{"formula": "AuAsS2", "sg": "Pm", "xc": "SevenNet-l3i5+D3(BJ) (machine-learned potential)", "remark": "doubtful: it relaxed to a cell whose proportions differ from the given one's by over 8%", "formation energy [eV/atom]": -0.04}
{"formula": "ScHf₃N₄", "sg": "Cmmm, #65", "xc": "PET-OMat-S (machine-learned potential)", "volume [Å³/atom]": 11.6}
{"formula": "Zn₆S₃Se₂Te", "sg": "P3m1, #156", "xc": "MACE-MPA-0 (machine-learned potential)", "bulk modulus [GPa]": 57}
{"formula": "HfNbZn₂", "sg": "Fm3̄m, #225", "xc": "DFT (LDA)", "volume [Å³/atom]": 15.9}